| Crystal | Space group | Case | Theory | Computed electronic band gap [eV] |
|---|---|---|---|---|
| ThCr2Si2-type TbFe₂Ge₂ | - | - | HSEsol | 0.00 |
| indium nickel germanide InNiGe | F-43m | (1 1 0) surface, 8.4 Å film | DFT (LDA) | 0.00 |